Computed values

Formula; System; Functional; Remark; O 1s core-level binding energy (CLBE, from the surface's pre-adsorption vacuum level, aligned to one measured peak) [eV]; O 1s core-level shift with respect to the substrate line [eV]; O 1s XPS shift due to initial-state effects, measured from the substrate's own peak [eV]; ΔBE_final(O 1s) vs. substrate peak [eV]
silanol-terminated SiO2 (α-cristobalite, (101) face) with 4.9 single ≡Si–OH sites per nm²; "O atom (in C7H9O2Si; bonded to H and Si; accepting an H bond from O, donating an H bond to O) of the adsorbed product of the step O-SiPh(OMe)2* + H2O → O-SiPh(OH)(OMe)* + MeOH (earlier: SiPh(OMe)3 binds at O-H and loses OMe as MeOH), coverage 0.61 × 10¹⁴ cm⁻²"; r2SCAN ΔSCF on r2SCAN+rVV10 geometries; "its lab check passed, but had no case like this; the product may have lower forms"; 538.37; 0.40; 0.09; 0.31